DFT results

Formula; Symmetry; Case; Theory; Remark; Result
In4AlP3Sb2; R3m, no. 160; -; PET-OMat-S (machine-learned potential); -; enthalpy of formation -0.14 eV atom⁻¹
MgSnTe2; P4/mmm, no. 123; -; r²SCAN+rVV10; -; bulk modulus 49 GPa
Sr2TiNbO6; P4/mmm, no. 123; +0.8% biaxial strain in the (110) plane; PBE; -; density of states N(E) averaged over approximately EF ± 0.2 eV 0.214 states/eV per atom
LiTaS3; R3c, no. 161; -; PBEsol+SOC; doubtful: it includes the strain energy of another functional's geometry; enthalpy of formation -0.98 eV atom⁻¹
Ag2HgSiO4; Pc; -; HSE06; -; theoretical E_gap 1.08 eV
TiH2; Fm-3m; on the lattice of ZrH2; rSCAN; -; "density of states N(E) averaged over approximately EF ± 0.2 eV 0.718 states/eV per atom; ⟨vF⟩ 1.675 10⁵ m/s"
Mg2TiSn3O10; Cm, no. 8; +0.75% biaxial strain in the (001) plane; LDA; -; "cell parameter a 10.21 Å; b lattice parameter 3.895 Å; unit-cell edge length c 10.04 Å; crystal density 5.095 g cm⁻³; average nearest-neighbor distance ⟨dNN⟩ 1.973 Å; minimum first-shell distance around O 1.835 Å"
HfVN2; P4/mmm; spins alternating (110) planes; HSE06; -; theoretical E_gap 0.00 eV